Simulation summary

A surface Ir atom (bonded to 9 Ir, and to I and Hf of the adsorbate; 1.2 Å below the adsorbate-free surface's top heavy atom) beside intact adsorbed HfI4 on p(2×2)-O/Ir(111) (0.25 ML, fcc hollow) (surface concentration Γ = 0.98 nm⁻²) was studied in r²SCAN ΔSCF on r²SCAN+rVV10 geometries (remark: its lab check passed, but had no case like this; partly dissociated, with a bond stretched by over 18%; at best metastable, as a reacted form is lower; a bond of the surface opens), where its Ir 4f7/2 binding energy (referenced to the Fermi level, calibrated to one measured line) equals 60.51 eV, its binding energy offset of the iridium 4f7/2 photoemission peak from the substrate's own peak equals -0.30 eV, its initial-state term of ΔE<sub>B</sub>(Ir 4f7/2) relative to the substrate line equals -0.34 eV and its Ir 4f7/2 XPS shift due to final-state effects, measured from the substrate's own peak equals 0.04 eV.